With PBEsol on HSE06 geometries, we obtain for a C substitutional on O (CO) in tetragonal rutile SnO2 (charge +3, spin 1/2, about C1 symmetry, nucleus: Sn with 4 O at 1.96 to 2.12 Å and 1 C at 2.18 Å, 2.18 Å from the atom with the most spin) (remark: this charge is never the stable one; a lower, rearranged state exists) a Voronoi spin population of the atom of 0.067 electrons.
Calculations on an excess Rh atom in non-crystalline Hf2Si2O5N2 (EF − E_VBM = Eg/2) with r2SCAN+rVV10 on r2SCAN geometries (remark: not checked against measurements; a learned potential made the glass) yield a lowest-energy charge state of 0.00 e.